Within GGA-PBEsol, MoTaO₄ (P4̄2₁m) is found to have a Hill shear modulus of 114.9 GPa, a Hill-averaged Young's modulus of 302.2 GPa, an elastic stiffness c11 of 381.6 GPa, an elastic stiffness c12 of 284.4 GPa, an elastic stiffness c13 of 189.8 GPa and an elastic stiffness c33 of 379.3 GPa.
Within GGA-PBEsol, CaNi₂Zn₂ (I4/mmm) is found to have a lowest Γ-point phonon frequency excluding acoustic modes (imaginary reported as negative) of 101.9 1/cm.